formula	space group	system	functional	remark	result
Hf₂ZrS₄Se₂	-	vanadium incorporated on the Zr sublattice in a sheet, 1 in 4	DFT-r2SCAN	-	lattice parameter a 6.363 Å; cell length b 11.03 Å; distance between the outermost atomic planes 3.224 Å; ⟨d_NN⟩ (dopant site, 6-fold coordination) 2.473 Å; per-atom area change ΔA/A_0 -1.486 %
tetragonal hafnium telluride (Hf₅Te₄)	I4/m	Sn_{Hf} (13-fold site), 1 in 15	optPBE-vdW	doubtful: it includes the strain energy of another functional's geometry	substitutional energy 1.79 eV